formula & symmetry & case & theory & remark & surface formation energy [J m⁻²] & experimental value \\
\hline
CoCdAs & P4/nmm & (100) face, 10.0 Å film & GGA-PBEsol & - & 0.84 & - \\
ullmannite nickel antimonide sulfide & - & (001) face, 8.8 Å film & GGA-PBEsol & - & 0.61 & - \\
ZrTiO4 & Pmma & (100) surface, 3.9 Å film & LDA+U & doubtful: it includes the strain energy of another functional's geometry & 0.99 & - \\
WMoC & P2$_1$/c & (001) face, 9.1 Å film & PET-MAD-S 1.6 (machine-learned potential) & - & 3.29 & - \\
CaAl$_2$Ge$_2$ & P-3m1 & (11-20) face, 6.3 Å film & GGA-PBE & - & 0.83 & - \\
hexagonal GST-124 & - & (10-11) face, 11.2 Å film & r²SCAN & doubtful: it includes the strain energy of another functional's geometry & 0.21 & - \\
copper monoxide & P4$_2$/mmc & (101) face, 5.1 Å film & GGA-PBEsol & - & 0.85 & - \\
ordered In$_{0.5}$Ga$_{0.5}$P & P3m1 & (11-20) face, 4.0 Å film & AM05 & doubtful: it includes the strain energy of another functional's geometry & 0.50 & - \\
Co$_2$Cu & P2/m & (001) face, 6.1 Å film & GGA-PBEsol & - & 1.98 & - \\
TaTiSi2 & Cmmm & (100) surface, 10.7 Å film & GGA-PBEsol & doubtful: it includes the strain energy of another functional's geometry & 2.26 & - \\
B$_2$AsSb & R3m & (11-20) face, 7.2 Å film & MACE-MPA-0 (machine-learned potential) & - & 0.70 & - \\
tetragonal BaO2 & I4/mmm & (001) surface, 13.7 Å film & GGA-PBE & doubtful: it includes the strain energy of another functional's geometry & 0.19 & - \\
VNiSi & F-43m & (110) surface, 3.8 Å film & MACE-MPA-0 (machine-learned potential) & - & 1.82 & - \\
AgIn & P-6m2 & (11-20) face, 7.9 Å film & GGA-PBEsol & - & 0.55 & - \\
CsCl-type SiRu & - & (110) face, 4.1 Å film & RPBE & doubtful: it includes the strain energy of another functional's geometry & 1.51 & - \\
Ru$_3$Ag & P4/mmm & (110) face, 7.6 Å film & GGA-PBEsol & - & 2.50 & - \\
Nb2WMo2 & R-3m & (10-11) surface, 11.3 Å film & r2SCAN+rVV10 & doubtful: it includes the strain energy of another functional's geometry & 3.50 & - \\
Ni2MnIn & Fm-3m & (110) surface, 4.3 Å film & MACE-MPA-0 (machine-learned potential) & - & 1.18 & - \\
hexagonal MnCoGe & P63/mmc & (11-20) surface, 8.2 Å film & optB86b-vdW & doubtful: it includes the strain energy of another functional's geometry & 2.00 & - \\
ordered Cs$_{0.5}$Rb$_{0.5}$O & Imm2 & (100) face, 4.2 Å film & SevenNet-0 (machine-learned potential) & - & 0.22 & - \\
CdHg$_2$S$_3$ & P3m1 & (11-20) face, 8.3 Å film & MACE-MPA-0 (machine-learned potential) & - & 0.20 & - \\
TiW$_4$ & C2/m & (100) face, 6.5 Å film & GGA-PBE & - & 3.48 & - \\
Nb$_2$W$_2$Mo & C2/m & (100) face, 6.5 Å film & GGA-PBEsol & doubtful: it includes the strain energy of another functional's geometry & 3.28 & - \\
Pb4Se3Te & C2/m & (100) surface, 7.1 Å film & GGA-PBEsol & - & 0.63 & - \\
La3Ni2B2N3 & I4/mmm & (100) surface, 3.7 Å film & GGA-PBE & doubtful: it includes the strain energy of another functional's geometry & 1.28 & - \\
MnCoPdNi & Pmm2 & (110) face, 4.2 Å film & GGA-PBEsol & - & 1.96 & - \\
W2MoSi6 & Fmmm & (001) surface, 20.4 Å film & SevenNet-0 (machine-learned potential) & - & 1.30 & - \\
β-trisilicon tetranitride & P6$_3$/m & (0001) face, 5.9 Å film & GGA-PBE & - & 2.54 & Si3N4 (phase not stated): mean surface energy = 1.8 J/m² (clean powder) \\
MgZnO2 & P4/mmm & (110) surface, 17.0 Å film & rigid-ion Morse (force field) & - & 1.05 & - \\
ordered Hf$_{0.5}$Ti$_{0.5}$O$_2$ & P2/c & (001) face, 5.1 Å film & revPBE & doubtful: it includes the strain energy of another functional's geometry & 0.95 & - \\
Mo$_3$TlTe$_3$ & P6$_3$/m & (0001) face, 9.1 Å film & GGA-PBE & doubtful: it includes the strain energy of another functional's geometry & 0.73 & - \\
B1 columbium carbide & - & (001) face, 11.1 Å film & GGA-PBEsol & - & 1.69 & NbC (Fm-3m): mean surface energy = 2.35 J/m² \\